Cs2InBr5 (space group P4/mmm, #123) was studied in PBEsol, where its B_0 equals 11 GPa. Within r²SCAN, V2Mn3CoPb2 (space group R3m, #160) (remark: doubtful: the average over energy may be far from the value at the Fermi level itself, and can even change the other way) is found to have a density of states within about 0.2 eV of the Fermi energy of 0.494 states/eV per atom. Within vdW-DF-cx, SnFBr (space group P2_1/m, #11) is found to have a m_e* of 0.30 m0. Mo2RhNi (space group Pmmn, #59) (+1.5% equibiaxial strain in (001)) was studied in PBEsol, where its density of states within about 0.2 eV of the Fermi energy equals 0.702 states/eV per atom, its energy relative to the unstrained structure equals 9.245 meV atom⁻¹ and its mean in-plane stress (negative in compression) equals 7.198 GPa. Within HSE06, Zn9Se8 (space group Fm-3m, #225) (remark: doubtful: it includes the strain energy of another functional's geometry) is found to have an E_f of -0.6 eV per atom. Ti5C4O (space group R-3m, #166) was studied in HSE06, where its E_f equals -1.4 eV per atom. Within PBEsol, stannite Ag2ZnSiSe4 (-1% equibiaxial strain in (001)) is found to have an energy relative to the unstrained structure of 0.941 meV atom⁻¹ and a mean in-plane stress (negative in compression) of -0.579 GPa. BeCd3S4 (space group I-42m, #121) was studied in r²SCAN, where its lattice parameter a equals 5.638 Å, its unit cell dimension c equals 11.13 Å, its ρ_calc equals 4.455 g/cm3 and its average nearest-neighbour interatomic distance equals 2.289 Å. Within PET-OMat-S+D3(BJ) (machine-learned potential), GaAl2PAs2 (space group Imm2, #44) (-1% equibiaxial strain in (100)) is found to have an energy relative to the unstrained structure of 2.069 meV atom⁻¹ and a mean in-plane stress (negative in compression) of -1.545 GPa. Within HSE06, SbSc3S4Te2 (space group Cm, #8) is found to have a theoretical direct gap E_g,dir of 2.843 eV and a hole effective mass (harmonic mean over directions) of 1.159 m0. Ga3Al3Sb2PAs3 (space group Cm) (+1.5% uniaxial strain along [100]) was studied in PBEsol0, where its theoretical direct gap E_g,dir equals 2.399 eV. BaAgAlF6 (space group P312) (at 3 GPa) was studied in r²SCAN, where its m_e* equals 0.61 m0.